Computed values

| Formula | Symmetry | Case | Method | Remark | Surface energy γ [J m-2] |
|---|---|---|---|---|---|
| PbSc₂C MAX phase | - | (10-11) facet | DFT (r2SCAN) | - | 1.43 |
| Y2PdAu3 | P4mm | (110) surface | DFT (LDA) | - | 1.18 |
| Zr₁₉N₂₀ | P-3m1 | (0001) facet | DFT (r2SCAN) | - | 0.21 |
| InPb₅Cs₆Br₁₈ | P-1 | (10-1) facet | r²SCAN+rVV10 | perhaps lowered by a distortion | 0.26 |
| TaS (tantalum monosulfide) | P-6m2 | (0001) facet | DFT (r2SCAN) | - | 0.59 |
| Zn₇CdSe₈ | F-43m | (210) facet | DFT (r2SCAN) | perhaps lowered by a distortion | 0.70 |
| Be₂Mo | P6₃/mmc | (0001) facet | DFT (r2SCAN) | - | 2.99 |
| AlMo(PO4)3 | P21/c | (001) surface | DFT (r2SCAN) | - | 0.44 |